Computed values

We ran ωB97M-V//ωB97X-D3(BJ) on the polar dissociation of an isolated WO$_{3}$ molecule to WO$_{2}$⁺ and O⁻ by electron impact (remark: not checked against measurements) and found that its minimum energy thermochemically required for the reaction at 0 K is 13.37 eV.
When a surface Zr atom (bonded to 7 O; 1.4 Å below the adsorbate-free surface's top heavy atom) beside reacted ClF3 (split into ClF (on O and Zr) and 2 × F (on Zr)) on ZrO$_{2}$($\bar{1}$11) (monoclinic, clean surface) (adsorbed at an areal density of 0.75/nm²) is calculated with r2SCAN on r2SCAN+rVV10 geometries (remark: other products may be lower), the ground-state QTAIM charge of Zr is 2.64 e and the Bader charge on Zr in the core-hole state, including the charge of the hole is 2.68 e.